Calculated properties

compound  space group  system  method  remark  result  measured
Mg2SnSiN4  I-42m  +1% uniaxial strain along [001], other dimensions held  HSE06  -  calculated band gap 2.67 eV  -
Pt₃CaB  P4mm  -  r2SCAN  -  calculated band gap 0.00 eV  -
TiIrCoAl  F-43m  -  r2SCAN+rVV10  -  density of states within about 0.2 eV of the Fermi level 0.270 states/eV per atom; mean Fermi velocity 4.659 10⁵ m/s; spin polarisation near the Fermi level 99.89 %; largest spin moment on one atom 1.287 μB  -
Rh₅Nb  Cmmm  -1.6% biaxial strain in the (010) plane  MACE-MPA-0 (machine-learned potential)  -  energy relative to the unstrained cell 9.427 meV/atom; mean in-plane stress, positive in tension -6.596 GPa  -
Li₃POSe₃  Cm  -  SevenNet-0 (machine-learned potential)  -  lowest optical phonon at the zone centre (negative if imaginary) 52.15 cm⁻¹  -
CaPbSn4  Immm  -  PBEsol  -  formation energy -0.28 eV/atom  -
FeBaO₂H  P4/mmm  spins 120° spiral  PBEsol  -  magnetic moment 0.00 μB/atom  -
SrCrO2  P4/mmm  +1% biaxial strain in the (100) plane  PBEsol  -  volume 13.2 Å³/atom  -
A-type yttria  P3̄m1  -  rMGGAC  -  calculated band gap 4.89 eV  Y2O3 (cubic, Ia-3): band gap 5.6 eV
Lu₃CAs  Cmcm  -  PBEsol  -  volume 19.1 Å³/atom  -
SnNbTi₂  P4₂/mmc  -  r2SCAN  -  density 6.969 g/cm³; mean distance to the nearest neighbour 2.701 Å; lattice constant a 5.307 Å; lattice constant c 5.199 Å; mean distance from the Nb site to its 14 nearest neighbours 3.068 Å  -
BiBa₂Br  R3̄m  -  r2SCAN  -  elastic constant C13 15.02 GPa; elastic constant C33 23.17 GPa; elastic constant C44 15.12 GPa; Poisson's ratio (Hill average) 0.254; longitudinal speed of sound in a polycrystal 2.647 km/s; transverse speed of sound in a polycrystal 1.519 km/s  -
monoclinic ZrO2  P21/c  +4.5% shear strain between [010] and [100]  LAK  doubtful  hole mass (harmonic mean over directions) 2.615 m_e  -
SnNbTiHf  P4mm  -  HSE12  -  density of states within about 0.2 eV of the Fermi level 0.397 states/eV per atom; mean Fermi velocity 5.703 10⁵ m/s; shear modulus (Hill average) 60.81 GPa; Young's modulus (Hill average) 158.8 GPa; elastic constant C11 186.6 GPa; elastic constant C12 123.5 GPa  -
NiPd2Co  I4/mmm  -  LDA  -  magnetocrystalline anisotropy per volume (positive for an easy axis) 0.102 MJ/m³; orbital moment of the most magnetic element 0.108 μB; Poisson's ratio (Hill average) 0.309; longitudinal speed of sound in a polycrystal 5.762 km/s; transverse speed of sound in a polycrystal 3.028 km/s; elastic Debye temperature 437.2 K  -
C₆H₂Br₄  P2₁/c  -  r2SCAN+D3(BJ)  -  calculated band gap 3.70 eV  -
Ni₇PdPt₄  P1̄  -  r2SCAN  -  magnetic moment 0.61 μB/atom  -
BiCuCa  Pnma  -  BLYP  doubtful: it includes the strain energy of another functional's geometry  energy relative to the P63/mmc structure 34.65 meV/atom  -
Co₆Rh₃NiRu₄  Pm  -  r2SCAN  doubtful  formation energy 0.10 eV/atom  -
R-Nb2O5  C2/m  -  HSE06+D3(BJ)  -  electron effective mass 0.62 m_e  Nb2O5 (α): electron mass 4 m_e (oxygen-deficient, n-type, Seebeck effect)
Pd₅Ir₃  P4/mmm  -  SevenNet-l3i5 (machine-learned potential)  -  elastic constant C44 86.16 GPa; Poisson's ratio (Hill average) 0.358; longitudinal speed of sound in a polycrystal 4.514 km/s; transverse speed of sound in a polycrystal 2.123 km/s; elastic Debye temperature 288.0 K  -
AlAgSe₂O₈  C2/m  -  TPSS  doubtful: it includes the strain energy of another functional's geometry  formation energy -0.99 eV/atom  -
C₈H₆Br₂N₂  Pca2₁  -  LDA  doubtful: it includes the strain energy of another functional's geometry  formation energy -0.11 eV/atom  -
Mo₃W₄  R3̄m  +2.4% biaxial strain in the (0001) plane  r2SCAN+SOC  -  calculated band gap 0.00 eV  -